adsorbate-free Ir(111), P atom (in ClP; bonded to Cl, and to 3 Ir of the surface) of reacted PCl3 (split into ClP (on Ir) and 2 × Cl (on Ir)), coverage 0.98 per nm² by PBEsol ΔSCF on r2SCAN+rVV10 geometries (remark: not checked against measurements; other products may be lower) → core-level P 2p3/2 binding-energy shift (relative to P bonded to 3 Cl in gaseous PCl3, after adding the adsorbate-free surface's work function) -3.92 eV
pristine α-Al2O3(0001), P atom (bonded to 3 O of the surface) of reacted PCl3 (split into P (on O) and 3 × Cl (on Al)), coverage 0.73 per nm² by PBEsol ΔSCF on r2SCAN+rVV10 geometries (remark: not checked against measurements; other products may be lower) → core-level P 2p3/2 binding-energy shift (relative to P bonded to 3 Cl in gaseous PCl3) -1.64 eV
(0001) face of ruthenium with 25% of its hcp hollows filled by oxygen in a 2×2 superstructure, P atom (in PH2; bonded to 2 H, and to 3 Ru of the surface) of reacted PH3 (split into PH2 (on Ru) and H (on Ru)), coverage 0.99 per nm² by RPBE ΔSCF on r2SCAN+rVV10 geometries (remark: not checked against measurements; other products may be lower) → core-level P 2p3/2 binding-energy shift (relative to P bonded to 3 H in gaseous PH3, after adding the adsorbate-free surface's work function) -2.46 eV
surface-hydroxylated m-HfO2(-111) (2.3 OH_t and 2.3 OH_br per nm²), P atom (bonded to 3 O and C) of intact adsorbed BuPO3H2, coverage 0.76 per nm² by r2SCAN ΔSCF on r2SCAN+rVV10 geometries (remark: not checked against measurements; at best metastable, as a reacted form is lower) → core-level P 2p3/2 binding-energy shift (relative to P bonded to 3 O and C in gaseous BuPO3H2) -0.72 eV, initial-state part of the P 2p3/2 shift (relative to P bonded to 3 O and C in gaseous BuPO3H2) 0.52 eV, final-state (screening) part of the P 2p3/2 shift (relative to P bonded to 3 O and C in gaseous BuPO3H2) -1.24 eV
amorphous SiO2 surface at a coverage of 4.1 Si-CH3 groups per nm², P atom (in a molecule with no bond to the surface; bonded to 3 O and C) of intact adsorbed BuPO3H2, coverage 0.69 per nm² by HSE06 ΔSCF on r2SCAN+rVV10 geometries (remark: not checked against measurements; one small patch, and a learned potential made the glass) → core-level P 2p3/2 binding-energy shift (relative to P bonded to 3 O and C in gaseous BuPO3H2) -1.30 eV
bare RuAl (110) substrate, P atom (bonded to 3 H, and to Ru of the surface) of intact adsorbed PH3, coverage 1.00 per nm² by r2SCAN ΔSCF on r2SCAN+rVV10 geometries (remark: not checked against measurements; at best metastable, as a reacted form is lower) → core-level P 2p3/2 binding-energy shift (relative to P bonded to 3 H in gaseous PH3, after adding the adsorbate-free surface's work function) -1.71 eV, initial-state part of the P 2p3/2 shift (relative to P bonded to 3 H in gaseous PH3, after adding the adsorbate-free surface's work function) 1.45 eV, final-state (screening) part of the P 2p3/2 shift (relative to P bonded to 3 H in gaseous PH3, after adding the adsorbate-free surface's work function) -3.16 eV
adsorbate-free Co(0001), P atom (in PH2; bonded to 2 H, and to 3 Co of the surface) of reacted PH3 (split into PH2 (on Co) and H (on Co)), coverage 1.19 per nm² by r2SCAN ΔSCF on r2SCAN+rVV10 geometries (remark: not checked against measurements; other products may be lower) → core-level P 2p3/2 binding-energy shift (relative to P bonded to 3 H in gaseous PH3, after adding the adsorbate-free surface's work function) -2.60 eV, initial-state part of the P 2p3/2 shift (relative to P bonded to 3 H in gaseous PH3, after adding the adsorbate-free surface's work function) 1.62 eV, final-state (screening) part of the P 2p3/2 shift (relative to P bonded to 3 H in gaseous PH3, after adding the adsorbate-free surface's work function) -4.22 eV
clean NiSi(010) (Pnma setting, b the shortest axis), P atom (in PH2; bonded to 2 H, and to 2 Si of the surface) of reacted PH3 (split into PH2 (on Si) and H (on Si)), coverage 0.89 per nm² by PBEsol ΔSCF on r2SCAN+rVV10 geometries (remark: not checked against measurements; the thin slab distorts; the surface is metastable, as it has a lower form; other products may be lower) → core-level P 2p3/2 binding-energy shift (relative to P bonded to 3 H in gaseous PH3, after adding the adsorbate-free surface's work function) -2.03 eV
bare β-Si3N4 (0001) surface, P atom (bonded to 3 H, and to Si of the surface) of intact adsorbed PH3, coverage 0.67 per nm² by PBEsol ΔSCF on r2SCAN+rVV10 geometries (remark: not checked against measurements; the surface is metastable, as it has a lower form; at best metastable, as a reacted form is lower) → core-level P 2p3/2 binding-energy shift (relative to P bonded to 3 H in gaseous PH3) 0.40 eV